Simulation summary

Crystal & Space group & Theory & Average volume per atom [A^3/atom] \\
\hline
AuZn2 & P-62m & r²SCAN & 15.7 \\
ordered In$_{0.75}$Al$_{1.25}$O$_{3}$ & Ia$\bar{3}$d & r²SCAN & 10.3 \\